DFT results

| Formula | Case | Method | Remark | O 1s binding energy shift without final-state effects, relative to the O average in the defect-free film [eV] | Change in the atom's initial-state O 1s binding energy on introducing the defect [eV] |
|---|---|---|---|---|---|
| amorphous InGaZnO4 with a low mass density of 4.75 g cm⁻³ | O atom (bonded to 2 In, 1 Ga and 1 Zn; 2.34 Å from the defect) at an O vacancy (charge +2; the missing O was bonded to 3 In; nearest metals In at 2.3 Å, In at 2.5 Å, In at 2.7 Å, Ga at 3.2 Å and Ga at 3.6 Å) | r²SCAN | not checked against measurements; a learned potential made the glass; without the cell's charged background, about 0.2 eV higher per unit of positive charge; with the core hole its sign may differ | 0.76 | 0.90 |